Computed values

According to optB88-vdW//rev-vdW-DF2, SiH$_2$I adsorbate on the Si-terminated (011) surface of IrSi (axis setting b < a < c) precovered with 7.6 Si atoms per nm² (surface cell area 1.57 nm²) (remark: the same calculation in rev-vdW-DF2 missed its lab check on clean surfaces; an adsorbed state may be short-lived) has a weakening of adsorption relative to the clean surface (positive if weaker) of 0.80 eV.
At the optB88-vdW//rev-vdW-DF2 level, CHOH on Mo(110) with 2.7 preadsorbed N(CH$_3$)$_2$ per nm² (surface cell area 1.12 nm²) (remark: the same calculation in rev-vdW-DF2 missed its lab check on clean surfaces; an adsorbed state may be short-lived) shows a weakening of adsorption relative to the clean surface (positive if weaker) of -0.03 eV.
At the RPBE//rev-vdW-DF2 level, TiBr on Al(CH$_3$)-covered, Al-terminated Al$_3$Ti(110) (Al(CH$_3$) coverage 5.7 nm⁻²) (surface cell area 1.4 nm²) (remark: the same calculation in rev-vdW-DF2 missed its lab check on clean surfaces; the layer rearranges into a lower form than its reference; the program warned about an electronic state; the search may have missed a lower arrangement of the layer) shows a weakening of adsorption relative to the clean surface (positive if weaker) of -0.14 eV.
According to r²SCAN+rVV10//rev-vdW-DF2, chd adsorbed on Ru(0001) precovered with 1.3 dmbd per nm² (1.59 nm² cell, chd: 1,3-cyclohexadiene, dmbd: 2,3-dimethylbutadiene) (remark: the same calculation in rev-vdW-DF2 missed its lab check on clean surfaces; the clean surface's cell may differ in width) has a weakening of adsorption relative to the clean surface (positive if weaker) of 0.39 eV.
At the optB88-vdW//rev-vdW-DF2 level, adsorbed N2H4 on Rh(111) (cyclopentadienyl precoverage 1.9 nm⁻²) (1.57 nm² cell) (remark: the same calculation in rev-vdW-DF2 missed its lab check on clean surfaces; the clean surface's cell may differ in width) shows a weakening of adsorption relative to the clean surface (positive if weaker) of 0.29 eV.
At the optB88-vdW//rev-vdW-DF2 level, Ru(dmbd)(CO)3 adsorbed on Al-terminated RuAl(100) precovered with 1.2 dmbd per nm² (1.61 nm² cell, dmbd: 2,3-dimethylbutadiene) (remark: the same calculation in rev-vdW-DF2 missed its lab check on clean surfaces; it binds differently on the clean surface) shows a weakening of adsorption relative to the clean surface (positive if weaker) of -0.15 eV.
At the RPBE//rev-vdW-DF2 level, Al(CH$_3$)$_3$ on Al/Rh-terminated RhAl(110) with 7.9 preadsorbed CH$_3$ per nm² (surface cell area 1.01 nm²) (remark: the same calculation in rev-vdW-DF2 missed its lab check on clean surfaces; an adsorbed state may be short-lived; it binds differently on the clean surface) shows a weakening of adsorption relative to the clean surface (positive if weaker) of 0.59 eV.
According to r²SCAN+rVV10//rev-vdW-DF2, SiH$_2$Cl$_2$ on Ru/Si-terminated RuSi(110) (CsCl type) with 14.4 Si/nm² precoverage (surface cell area 0.97 nm²) (remark: the same calculation in rev-vdW-DF2 missed its lab check on clean surfaces; an adsorbed state may be short-lived; it may split as it lands; it binds differently on the clean surface) has a weakening of adsorption relative to the clean surface (positive if weaker) of 1.51 eV.